Simulation summary

When MoBr4 on Mo(110) with 23.2 preadsorbed B atoms per nm² (surface cell area 1.12 nm²) is calculated with rev-vdW-DF2, the Bader charge on the adsorbate (net) is 0.14 e, the Δφ on adsorption is -0.52 eV and the largest harmonic frequency of the adsorbed species is 315 cm⁻¹.
When La-substituted polar orthorhombic Hf0.5Zr0.5O2 with La on 6.25% of cation sites and 1.56% of the O sites vacant to compensate it (ε = 0% (biaxial), (001) film, Hf15Zr15La2O63 SQS supercell, uniform P reversal, oxygen moving across the cation planes via a Pbcm structure) is calculated with GGA-PBEsol (remark: not checked against measurements), the energy barrier for polarization reversal is 141.0 meV per formula unit, the energy difference between the reversed and initial states at fixed dopant positions is 5.0 meV per formula unit and the ferroelectric polarization Ps along c, half of the total reversal 2P_s is 65.9 μC/cm².
We ran r2SCAN+rVV10 on a surface Ru atom (bonded to 2 H and 9 Ru; level with the adsorbate-free surface's top heavy atom; one of 3 alike) beside reacted CF3 (turned into CHF3 (with H from the slab, with no bond to the surface)) on (0001) surface of ruthenium with every fcc hollow occupied by one hydrogen atom (surface concentration Γ = 0.99 nm⁻²) (remark: other products may be lower) and found that its Ru-H bond distance is 1.89 Å, its length of the shortest ruthenium–ruthenium bond is 2.59 Å and its longest Ru–Ru bond length is 2.72 Å.
When the gas-phase reaction Se(NiPr2)2 → Se(NHiPr)(NiPr2) + propene is calculated with transition-state theory on CCSD(T)//PBE0-D3(BJ) (remark: not checked against measurements), the lg(k∞/s⁻¹) at T = 200 °C is -16.4, the lg(k∞/s⁻¹) at T = 300 °C is -11.3 and the lg(k∞/s⁻¹) at T = 400 °C is -7.6.
We ran harmonic free energies on rev-vdW-DF2 on an adlayer of atomic I on Ni/Si-terminated NiSi(010) (axes b < a < c) (1.16 nm² cell) (remark: not checked against measurements; rough, and ignores reactions) and found that its equilibrium coverage at 200 °C and 10 Pa I2 is 6.1 per nm², its equilibrium coverage at 300 °C and 10 Pa I2 is 6.1 per nm² and its equilibrium coverage at 400 °C and 10 Pa I2 is 6.1 per nm².
When gold on the nickel site in NiAl (Pm-3m, no. 221) is calculated with optB86b-vdW on r2SCAN geometries (remark: not checked against measurements), the E_sol(Au), μ_Au = E_bulk(Au), μ_Ni = E_bulk(Ni) is 1.08 eV.
When an In atom (with a share of the trapped electrons; neighbours O at 2.16, 2.19, 2.22, 2.25 and 2.43 Å; nearest metal In at 3.01 Å; 2.09 Å from the defect) at an O vacancy (charge 0; the missing O was bonded to 3 In; nearest metals In at 1.4 Å, In at 2.1 Å, In at 2.2 Å, In at 3.2 Å and In at 3.6 Å) in amorphous multicomponent oxide with In, Ga and Zn cations in a mole ratio of 10:1:1 is calculated with HSE06 ΔSCF on r2SCAN geometries (remark: not checked against measurements; a learned potential made the glass), the ΔEB(In 3d) with respect to the pristine-film In average is -0.10 eV.
We ran scalar-relativistic PBE0 on an isolated neutral He–W atom pair (lowest electronic state found, classical scattering, repulsive part of the potential, vs. center-of-mass energy) (remark: not checked against measurements) and found that its diffusion cross section at 100 eV is 1.73 Å², its diffusion cross section at 300 eV is 0.904 Å², its diffusion cross section at 1000 eV is 0.389 Å² and its diffusion cross section at 3000 eV is 0.156 Å².
We ran scalar-relativistic r2SCAN on an isolated pair of neutral Ar and Ti atoms (lowest electronic state found, positive if the Ti end is positive) and found that its dipole moment μ at an interatomic distance of 0.2 Å is -2.32 D, its dipole moment μ at an interatomic distance of 0.25 Å is -1.63 D, its dipole moment μ at an interatomic distance of 0.3 Å is -2.32 D, its dipole moment μ at an interatomic distance of 0.35 Å is -2.55 D, its dipole moment μ at an interatomic distance of 0.4 Å is 1.95 D and its dipole moment μ at an interatomic distance of 0.45 Å is 4.72 D.
We ran r2SCAN meta-GGA on an O atom (neighbours Zn at 1.98 Å (which has 4 O), Zn at 2.07 Å (4 O), In at 2.16 Å (6 O), In at 2.18 Å (6 O); 2.74 Å from the defect) at an O vacancy holding one H (charge +1; as H on metal; the missing O was bonded to 2 Ga and 1 Zn; nearest metals Ga at 1.8 Å, Zn at 2.1 Å, Ga at 2.3 Å, Zn at 2.9 Å and In at 3.2 Å) in amorphous In-Ga-Zn oxide (In:Ga:Zn = 2:1:2) (remark: not checked against measurements; a learned potential made the glass; without the cell's charged background, about 0.2 eV higher per unit of positive charge; with the core hole its sign may differ) and found that its initial-state ΔBE(O 1s) vs. the O mean in the defect-free film is -0.17 eV and its initial-state O 1s core-level binding energy shift relative to the same atom in the defect-free structure is -0.25 eV.
When fluorinated anatase TiO2(001), with 4.7 terminal F per nm² is calculated with r2SCAN on r2SCAN+rVV10 geometries (remark: the real surface's full reconstruction is left out), the ε∞,⊥ (thin-slab center, field along the surface normal) is 5.6.
When the asymmetric 27.8° grain boundary (2 -8 7)/(-10 4 1) (Σ13) in fluorite CoSi2 is calculated with r2SCAN meta-GGA (remark: a lower structure may exist), the excess volume per unit area is 0.20 Å, the minimum Si-Si distance is 2.30 Å, the nearest-neighbour Si–Co spacing (minimum) is 2.13 Å and the minimum Co-Co distance is 2.52 Å.